Calculated properties

t-ZrO2 (space group P42/nmc) co-doped with 6.25% La and 6.25% Gd on cation sites plus 3.12% compensating V_O per O site, zero external stress, random alloy modelled by one Zr28La2Gd2O62 SQS / HSE06 hybrid DFT (remark: not checked against measurements) / average high-frequency dielectric constant ε∞ 4.63
monoclinic (P21/c) Hf0.5Zr0.5O2 with Sc on 12.5% of the cation sites and Ta on 12.5% of the cation sites, stress-free, one quasi-random Hf12Zr12Sc4Ta4O64 cell / HSE06 hybrid DFT (remark: not checked against measurements) / average high-frequency dielectric constant ε∞ 4.45
P21/c Hf0.5Zr0.5O2 with 18.8% of the cations replaced by Cr, charge-balanced by O vacancies at 4.69% site concentration, zero external stress, random alloy modelled by one Hf13Zr13Cr6O61 SQS / r2SCAN meta-GGA (remark: not checked against measurements) / average high-frequency dielectric constant ε∞ 4.83
titanium-doped tetragonal-phase HfO2 (P42/nmc), doping level 6.25% of cation sites, εxx = εyy = -3% referred to the polar phase's (001) plane, this phase's own lowest-energy orientation, one SQS realization, Hf30Ti2O64 / DFT-LDA (remark: not checked against measurements; the tetragonal cell is distorted, and is tetragonal only on average) / average high-frequency dielectric constant ε∞ 5.26
cerium-doped tetragonal-phase Hf0.25Zr0.75O2 (P42/nmc), doping level 6.25% of cation sites, zero external stress, random alloy modelled by one Zr23Hf7Ce2O64 SQS / r2SCAN+rVV10 (remark: not checked against measurements) / average high-frequency dielectric constant ε∞ 5.16
tetragonal polymorph of HfO2 (P42/nmc) with 6.25% of its cation sites taken by La and 6.25% by Nb, εxx = εyy = 0% referred to the polar phase's (001) plane, this phase's own lowest-energy orientation, one SQS realization, Hf28La2Nb2O64 / DFT-LDA (remark: not checked against measurements) / average high-frequency dielectric constant ε∞ 5.27
P21/c Hf0.5Zr0.5O2 co-doped with 3.12% Al on the cation sublattice and 1.56% F on the anion sublattice, zero external stress, random alloy modelled by one Zr16Hf15AlO63F SQS / DFT-LDA (remark: not checked against measurements) / average high-frequency dielectric constant ε∞ 5.06
polar orthorhombic (Pca21) HfO2 with Y on 3.12% of the cation sites and Ta on 3.12% of the cation sites, zero external stress, random alloy modelled by one Hf30YTaO64 SQS / r2SCAN meta-GGA (remark: not checked against measurements) / average high-frequency dielectric constant ε∞ 4.72
P21/c Hf0.5Zr0.5O2 with 6.25% of the cations replaced by Cd, charge-balanced by O vacancies at 3.12% site concentration, zero external stress, random alloy modelled by one Hf15Zr15Cd2O62 SQS / r2SCAN+rVV10 (remark: not checked against measurements) / average high-frequency dielectric constant ε∞ 4.67
Hf0.5Zr0.5O2:Ti (25 cat%) in the monoclinic P21/c phase, zero external stress, random alloy modelled by one Hf12Zr12Ti8O64 SQS / HSE06 hybrid DFT (remark: not checked against measurements) / average high-frequency dielectric constant ε∞ 4.71
monoclinic (P21/c) ZrO2 with Er on 12.5% of the cation sites and compensating vacancies on 3.12% of the O sites, stress-free, one quasi-random Zr28Er4O62 cell / DFT-LDA (remark: not checked against measurements) / average high-frequency dielectric constant ε∞ 5.11
t-ZrO2:Sr (P42/nmc) with 3.12% Sr on the cation sublattice and 1.56% charge-compensating V_O on the O sublattice, εxx = εyy = -2% referred to the polar phase's (111) plane, this phase's own lowest-energy orientation, one SQS realization, Zr31SrO63 / DFT-LDA (remark: not checked against measurements) / average high-frequency dielectric constant ε∞ 5.52
t-ZrO2:Gd (P42/nmc) with 12.5% Gd on the cation sublattice and 3.12% charge-compensating V_O on the O sublattice, εxx = εyy = 0% referred to the polar phase's (111) plane, this phase's own lowest-energy orientation, one SQS realization, Zr28Gd4O62 / r2SCAN+rVV10 (remark: not checked against measurements; the tetragonal cell is distorted, and is tetragonal only on average) / average high-frequency dielectric constant ε∞ 4.96
vacancy-compensated Sr-doped Pca2₁ Hf0.75Zr0.25O2, Sr on 3.12% of cation sites and vacancies on 1.56% of O sites, zero external stress, random alloy modelled by one Hf23Zr8SrO63 SQS / HSE06 hybrid DFT (remark: not checked against measurements) / average high-frequency dielectric constant ε∞ 4.43
tetragonal polymorph of ZrO2 (P42/nmc) with 6.25% of its cation sites taken by Y and 6.25% by Ta, zero external stress, random alloy modelled by one Zr28Y2Ta2O64 SQS / DFT-LDA (remark: not checked against measurements) / average high-frequency dielectric constant ε∞ 5.56
polar orthorhombic (Pca21) HfO2 with Y on 12.5% of the cation sites and Ta on 12.5% of the cation sites, stress-free, one quasi-random Hf24Y4Ta4O64 cell / HSE06 hybrid DFT (remark: not checked against measurements) / average high-frequency dielectric constant ε∞ 4.45
P42/nmc tetragonal modification of HfO2, in-plane cell vectors of the polar phase's (011) plane scaled by +3% biaxial strain, own orientation of lowest energy / r2SCAN+rVV10 (remark: not checked against measurements; the tetragonal cell is distorted, and is tetragonal only on average) / average high-frequency dielectric constant ε∞ 4.67
tetragonal (P42/nmc) Hf0.5Zr0.5O2 with Lu on 18.8% of the cation sites and compensating vacancies on 4.69% of the O sites, stress-free, one quasi-random Hf13Zr13Lu6O61 cell / HSE06 hybrid DFT (remark: not checked against measurements; the tetragonal cell is distorted, and is tetragonal only on average; nearer to cubic than to tetragonal) / average high-frequency dielectric constant ε∞ 4.38
t-Hf0.5Zr0.5O2 (space group P42/nmc) co-doped with 6.25% Gd and 6.25% Ga on cation sites plus 3.12% compensating V_O per O site, zero external stress, random alloy modelled by one Hf14Zr14Gd2Ga2O62 SQS / r2SCAN+rVV10 (remark: not checked against measurements) / average high-frequency dielectric constant ε∞ 4.82
P21/c ZrO2 with 12.5% of the cations replaced by In, charge-balanced by O vacancies at 3.12% site concentration, zero external stress, random alloy modelled by one Zr28In4O62 SQS / DFT (PBEsol) (remark: not checked against measurements) / average high-frequency dielectric constant ε∞ 5.15
P21/c Hf0.5Zr0.5O2 co-doped with 6.25% Gd on the cation sublattice and 3.12% F on the anion sublattice, zero external stress, random alloy modelled by one Hf15Zr15Gd2O62F2 SQS / r2SCAN+rVV10 (remark: not checked against measurements) / average high-frequency dielectric constant ε∞ 4.64
tetragonal polymorph of ZrO2 (P42/nmc) with 3.12% of its cation sites taken by Ge and 3.12% by Ti, zero external stress, random alloy modelled by one Zr30GeTiO64 SQS / r2SCAN+rVV10 (remark: not checked against measurements; the cell is held, and may deform if free) / average high-frequency dielectric constant ε∞ 5.10
P42/nmc tetragonal modification of Hf0.5Zr0.5O2, εxx = εyy = -2% referred to the polar phase's (111) plane, this phase's own lowest-energy orientation, one SQS realization, Hf16Zr16O64 / r2SCAN meta-GGA (remark: not checked against measurements; the tetragonal cell is distorted, and is tetragonal only on average) / average high-frequency dielectric constant ε∞ 4.76
t-ZrO2 (space group P42/nmc) co-doped with 12.5% Y and 6.25% Ge on cation sites plus 3.12% compensating V_O per O site, zero external stress, random alloy modelled by one Zr26Y4Ge2O62 SQS / r2SCAN meta-GGA (remark: not checked against measurements; the tetragonal cell is distorted, and is tetragonal only on average) / average high-frequency dielectric constant ε∞ 4.85